Calculated properties

crystal, system, theory, shortest Nb–F bond length (central atom to ligand) [angstrom], maximum Nb–F distance (central atom to ligand) [angstrom], r(Nb-P) [angstrom], narrowest F–Nb–F angle [°], widest angle at niobium between two Nb–F bonds [°], smallest F–Nb–P bond angle [°]
gaseous NbF5(PMe3)⁻, "doublet, anion of: pentafluoro(trimethylphosphine)niobium", ωB97X-D3(BJ), 1.922, 1.999, 2.616, 90, 178, 76